1. tetragonal BaTiO3 [P4mm], Zn on Ti's site: r2SCAN with HSE06 band edges (remark: the perfect host is probably unstable at 0 K; a further charge may be stable) highest stable charge 0.00 e, lowest stable charge -2 e
2. cubic Y2O3 [Ia-3], Mg on Y's site, on the 24d site with 6 O neighbours at a mean 2.28 Å: HSE06 hybrid DFT (remark: a charge may not be stable; not checked against measurements) highest stable charge 3 e
3. zinc-blende GeSi [F-43m], Ga on Ge's site: HSE06 hybrid DFT (remark: not checked against measurements) highest stable charge 0.00 e, lowest stable charge -1 e
4. baddeleyite-type HfO$_{2}$, F interstitial (F$_\text{i}$): r2SCAN with HSE06 band edges (remark: a lower state may be missing; the guest may have taken a host atom's site) highest stable charge 1 e
5. rutile SnO$_{2}$, In-on-Sn substitution (InSn): DD-RSH-CAM (remark: a lower state may be missing; the carriers may be the host's own; a charge may not be stable; a further charge may be stable; this method missed its lab check) highest stable charge 1 e
6. 3C-SiC [F-43m], interstitial As: r2SCAN with HSE06 band edges (remark: a lower state may be missing; the guest may have taken a host atom's site; a further charge may be stable) highest stable charge 5 e
7. Si, Mn on a lattice site (MnSi): HSE06 hybrid DFT (remark: this method missed its lab check) highest stable charge 1 e, lowest stable charge -1 e
8. wurtzite AlN [P63mc], Au on Al's site: DD-RSH-CAM highest stable charge 2 e, lowest stable charge -2 e
9. InN, Na interstitial (Na$_\text{i}$): r2SCAN with HSE06 band edges (remark: a lower state may be missing; this method missed its lab check) highest stable charge 1 e, lowest stable charge 0.00 e
10. InAs, Mn-on-In substitution (MnIn): r2SCAN+rVV10 with HSE06 band edges (remark: this method missed its lab check) highest stable charge 0.00 e, lowest stable charge -1 e
11. ZnInGaO$_{4}$ [R3m], Bi-on-In substitution (BiIn): DD-RSH-CAM (remark: a further charge may be stable) highest stable charge 2 e, lowest stable charge 0.00 e
12. rutile TiO2 [P42/mnm], interstitial Zn: HSE06 hybrid DFT (remark: a lower state may be missing; a further charge may be stable; this method missed its lab check) highest stable charge 2 e, lowest stable charge 0.00 e
13. ordered In$_{0.125}$Al$_{0.875}$N [Cm], Cr interstitial (Cr$_\text{i}$), an ordered alloy: DD-RSH-CAM (remark: a lower state may be missing; a further charge may be stable; this method missed its lab check) highest stable charge 3 e, lowest stable charge 0.00 e
14. alpha-Al2O3 [R-3c], Ag on Al's site: HSE06 hybrid DFT highest stable charge 2 e, lowest stable charge -2 e
15. fluorite CaF$_{2}$, Ti interstitial (Ti$_\text{i}$): HSE06 hybrid DFT (remark: a lower state may be missing; the guest may have taken a host atom's site; a further charge may be stable; this method missed its lab check) highest stable charge 4 e
16. zircon-type HfSiO$_{4}$, Al interstitial (Al$_\text{i}$): DD-RSH-CAM (remark: a lower state may be missing; this method missed its lab check) highest stable charge 3 e
17. CuAu-ordered GaAlAs2 [P-4m2], Be on Al's site, an ordered alloy: DD-RSH-CAM (remark: this method missed its lab check) highest stable charge 0.00 e, lowest stable charge -1 e
18. rhombohedral Bi2Te3 [R-3m], As on Te's site, on the 6c site with 3 Bi + 2 Te neighbours at a mean 3.36 Å: HSE06 hybrid DFT (remark: this method missed its lab check) highest stable charge 0.00 e, lowest stable charge -1 e
19. zinc-blende ZnSe [F-43m], Au on Zn's site: HSE06 hybrid DFT (remark: a charge may not be stable) highest stable charge 1 e, lowest stable charge -1 e
20. rutile MgF$_{2}$ [P4$_{2}$/mnm], Li-on-Mg substitution (LiMg): HSE06 hybrid DFT (remark: a further charge may be stable; not checked against measurements) highest stable charge 0.00 e, lowest stable charge -1 e
21. ferroelectric LiTaO3 [R3c], Zr on Ta's site: r2SCAN with HSE06 band edges (remark: a further charge may be stable; this method missed its lab check) highest stable charge 3 e, lowest stable charge -1 e
22. 2H-WSe$_{2}$ [P6$_{3}$/mmc], P interstitial (P$_\text{i}$): DD-RSH-CAM (remark: a lower state may be missing; this method missed its lab check) highest stable charge 0.00 e, lowest stable charge -1 e
23. cadmoselite (CdSe), Na-on-Cd substitution (NaCd): DD-RSH-CAM (remark: a further charge may be stable; this method missed its lab check) highest stable charge 1 e, lowest stable charge -1 e
24. monoclinic ZrO2 [P21/c], interstitial H: r2SCAN with HSE06 band edges (remark: a lower state may be missing) highest stable charge 1 e, lowest stable charge -1 e